Calculated properties

Task: estimate the SCAN result for MgLiSn (space group F-43m).
Answer: volume 21.6 Å³ per atom

Task: estimate the PBE result for Ti2SiGe (space group No. 12).
Answer: volume 15.6 Å³ per atom